1. otherwise H-covered Si(110), band of the bend of SiH bonded to two Cl and Ge (the higher in wavenumber of 2 such; one mode per cell) at the reacting site after the step SiHCl3(g) → SiHCl2* + Cl* (at two bonded surface atoms (bare Ge and bare Ge)), 1.3 nm² cell: GGA-PBEsol (remark: not checked against measurements; the product may have lower forms; rough, from few k-points) in-plane infrared intensity Ix + Iy per cell 72 km/mol
2. NH2/NH-terminated β-Si3N4(0001) (6.0 NH2 nm⁻², 6.0 NH nm⁻²), band of the scissor of NH2 bonded to Hf and Si (3 modes per cell) at the reacting site after the step N-HfCl3* + N2H4 → N-HfCl2(NHNH2)* + HCl (earlier: HfCl4 binds at N-H and loses Cl as HCl), 1.5 nm² cell: GGA-PBEsol (remark: not checked against measurements; the product may have lower forms; rough, from few k-points) in-plane infrared intensity Ix + Iy per cell 4.6 km/mol
3. α-cristobalite SiO2(101) slab bearing 4.9 single silanols (≡Si-OH) per square nanometer of surface, band of the Hf-O stretch of OH bonded to Hf (the highest in wavenumber of 3 such; one mode per cell) at the reacting site before the step Hf-O-H* + AlMe3 → Hf-O-AlMe2* + CH4 (earlier: HfCl4 binds at O-H and loses Cl as HCl, then H2O replaces the grafted group's Cl with OH, releasing HCl (three times)), 1.6 nm² cell: GGA-PBEsol (remark: not checked against measurements; less sure, as it couples to atoms that were held; rough, from few k-points) in-plane infrared intensity Ix + Iy per cell 120 km/mol
4. Ru(0001) surface with a (2×2) overlayer of O in hcp hollows at 0.25 ML coverage, band of the rock of CH3 bonded to Ru (the higher in wavenumber of 2 such; one mode per cell) at the reacting site after the step InMe3 → InMe2* + Me*, 1.0 nm² cell: GGA-PBEsol (remark: not checked against measurements; another conformer than in r2SCAN+rVV10; the product may have lower forms) per-cell infrared absorption intensity for light polarized normal to the surface 0.0 km/mol
5. bare Mo(110) surface, band of the wag of CH2 bonded to C and Ru (the lower in wavenumber of 2 such; one mode per cell) at the reacting site after the step Ru(dmbd)(CO)3 → Ru(dmbd)(CO)2* + CO* (dmbd = 2,3-dimethylbutadiene), 1.1 nm² cell: GGA-PBEsol (remark: not checked against measurements; the product may have lower forms) per-cell infrared absorption intensity for light polarized normal to the surface 0.0 km/mol
6. amorphous InGaZnO4 with 6.9 OH/nm², band of the torsion of OH bonded to Ga (one mode per cell) at the reacting site after the step O-H* + AlMe3 → O-AlMe2* + CH4, 1.2 nm² cell: r2SCAN+rVV10 (remark: not checked against measurements; one small patch, and a learned potential made the glass; the product may have lower forms) per-cell infrared absorption intensity for light polarized normal to the surface 17 km/mol
7. hydroxylated α-Al2O3(0001), with 15.3 bridging OH per nm², band of the Si-O stretch of O bonded to two Al and Si (mixed with the bend of OH bonded to two Al; skeletal bend at Si bonded to three C and O; one mode per cell) at the reacting site before the step O-SiMe3* + TiCl4 → O-TiCl3* + SiMe3Cl (earlier: SiMe3(NMe2) binds at O-H and loses NMe2 as HNMe2), 1.4 nm² cell: GGA-PBEsol (remark: not checked against measurements) per-cell infrared absorption intensity for light polarized normal to the surface 86 km/mol
8. bare Ge(100), with buckled dimers (p(2×2)), band of the rock of CH3 bonded to Si (mixed with the antisymmetric Si-C stretch of CH3 bonded to Si; the 2nd highest in wavenumber of 3 such; 2 modes per cell) at the reacting site after the step SiMe3(NMe2) → SiMe3* + NMe2*, 1.3 nm² cell: GGA-PBEsol (remark: not checked against measurements; the product may have lower forms) per-cell infrared absorption intensity for light polarized normal to the surface 1.1 km/mol
9. aminated monoclinic HfO2(001), with 3.8 bridging NH2 and 3.8 bridging OH per nm², band of the rock of NH2 bonded to two Hf (one mode per cell) at the reacting site after the step N-H* + MoO2Cl2 → N-MoO2Cl* + HCl, 1.1 nm² cell: GGA-PBEsol (remark: not checked against measurements; the product may have lower forms; rough, from few k-points) in-plane infrared intensity Ix + Iy per cell 160 km/mol